{"compound": "Al-doped rutile TiO2 with 2 Al replacing Ti and 1 O vacancy per 8 formula units", "system": "lowest-energy arrangement considered, +1% biaxial epitaxial strain, (101) film, SG P1, axes as in ideal rutile", "method": "DFT-LDA", "remark": "not checked against measurements; undoped rutile TiO2 comes out much too soft; includes local shifts around the defects", "average polar displacement of Ti along a [angstrom]": 0.039, "average polar displacement of Ti along b [angstrom]": 0.039, "polar displacement parallel to c averaged over titanium sites [angstrom]": 0.041, "ionic polarisation (point-charge model, formal valences) [μC/cm2]": 12.7}
{"compound": "rutile-phase TiO2 containing 1 Al and 1 Ta in place of Ti atoms per 8 formula units", "system": "most stable ordering identified (Cm), optimized at zero stress, undistorted rutile axes labeled so that a ≤ b", "method": "DFT-LDA", "remark": "not checked against measurements; undoped rutile TiO2 comes out much too soft; includes local shifts around the defects", "average polar displacement of Ti along a [angstrom]": 0.017, "average polar displacement of Ti along b [angstrom]": 0.017, "polar displacement parallel to c averaged over titanium sites [angstrom]": 0.033}
{"compound": "perovskite SrTiO3 with 4 La for Sr and 4 Sc for Ti in 8 formula units", "system": "one quasi-random cell, stress-free, space group P1, pseudocubic axes a ≤ b ≤ c", "method": "r2SCAN+rVV10", "remark": "not checked against measurements; omits the quantum motion that keeps real SrTiO3 non-polar; includes local shifts around the defects", "average polar displacement of Ti along a [angstrom]": 0.044, "average polar displacement of Ti along b [angstrom]": 0.034, "polar displacement parallel to c averaged over titanium sites [angstrom]": 0.060}
{"compound": "rutile TiO2 with 1 Al for Ti and 1 interstitial H in 8 formula units", "system": "lowest arrangement found, (001) film at -2% biaxial strain, space group P1, the ideal rutile cell's axes a ≤ b", "method": "r2SCAN+rVV10", "remark": "not checked against measurements; undoped rutile TiO2 comes out much too soft; includes local shifts around the defects", "average polar displacement of Ti along a [angstrom]": 0.029, "average polar displacement of Ti along b [angstrom]": 0.008, "polar displacement parallel to c averaged over titanium sites [angstrom]": 0.046, "ionic polarisation (point-charge model, formal valences) [μC/cm2]": 8.9}
{"compound": "scandium-doped TiO2 in the rutile phase (3 Sc replacing Ti, 1 Sc interstitial, 16-f.u. cell)", "system": "lowest-energy config. found, stress = 0, SG P1, ideal rutile axes, a ≤ b", "method": "DFT-LDA", "remark": "not checked against measurements; the rutile cell can't hold a distortion that may lower it; undoped rutile TiO2 comes out much too soft; includes local shifts around the defects", "average polar displacement of Ti along a [angstrom]": 0.011, "average polar displacement of Ti along b [angstrom]": 0.008, "polar displacement parallel to c averaged over titanium sites [angstrom]": 0.025, "ionic polarisation (point-charge model, formal valences) [μC/cm2]": 3.7}
{"compound": "perovskite SrTiO3 with 4 Ca for Sr in 8 formula units", "system": "one quasi-random cell, (001) film at -3% biaxial strain, space group P42mc, pseudocubic axes a ≤ b", "method": "DFT-LDA", "remark": "not checked against measurements; the perovskite cell's tilts and polarity may come from its cation order; for one orientation of the dopants; omits the quantum motion that keeps real SrTiO3 non-polar; includes local shifts around the defects", "average polar displacement of Ti along a [angstrom]": 0.000, "average polar displacement of Ti along b [angstrom]": 0.000, "polar displacement parallel to c averaged over titanium sites [angstrom]": 0.242}
{"compound": "perovskite BaTiO3 with 1 Sc for Ti and 1 Ta for Ti in 8 formula units", "system": "lowest arrangement found, stress-free, space group Cm, pseudocubic axes a ≤ b ≤ c", "method": "DFT-LDA", "remark": "not checked against measurements; includes local shifts around the defects", "average polar displacement of Ti along a [angstrom]": 0.055, "average polar displacement of Ti along b [angstrom]": 0.055, "polar displacement parallel to c averaged over titanium sites [angstrom]": 0.123}